Computed values

Q: What does HSE give for MnPbF6 [R-3]?
A: The narrowing of the HSE06 gap on aligning the spins is 0.21 eV and the HSE06 gap with parallel spins is 1.18 eV.

Q: What does HSE give for α-manganese telluride?
A: The narrowing of the HSE06 gap on aligning the spins is 1.04 eV and the HSE06 gap with parallel spins is 0.28 eV.

Task: estimate the HSE result for NaFe(SeO4)2 [C2/m].
Answer: narrowing of the HSE06 gap on aligning the spins 0.35 eV and HSE06 gap with parallel spins 3.28 eV

Task: estimate the HSE result for MnCa2O3 [Immm].
Answer: narrowing of the HSE06 gap on aligning the spins 0.92 eV and HSE06 gap with parallel spins 3.29 eV

Q: What does HSE give for FeCsF3 [Cmmm]?
A: The narrowing of the HSE06 gap on aligning the spins is 0.70 eV and the HSE06 gap with parallel spins is 3.48 eV.

Q: What does HSE give for KCrF3 [I4/mcm]?
A: The narrowing of the HSE06 gap on aligning the spins is 0.41 eV and the HSE06 gap with parallel spins is 3.07 eV.

Q: What does HSE give for RbFeF5 [P4/m]?
A: The narrowing of the HSE06 gap on aligning the spins is 0.82 eV and the HSE06 gap with parallel spins is 2.27 eV.

Q: What does HSE give for Li2MnCl4 [C2/m]?
A: The narrowing of the HSE06 gap on aligning the spins is 0.68 eV and the HSE06 gap with parallel spins is 4.66 eV.

Task: estimate the HSE result for FeLiNa4F8 [Cmmm].
Answer: narrowing of the HSE06 gap on aligning the spins 0.05 eV and HSE06 gap with parallel spins 5.11 eV

Q: What does HSE give for HgCr2S4 (mercury chromium sulfide) [Fd-3m]?
A: The narrowing of the HSE06 gap on aligning the spins is 0.80 eV and the HSE06 gap with parallel spins is 1.01 eV.

Q: What does HSE give for Cr3CsTeO8 [C2/m]?
A: The narrowing of the HSE06 gap on aligning the spins is 0.83 eV and the HSE06 gap with parallel spins is 2.11 eV.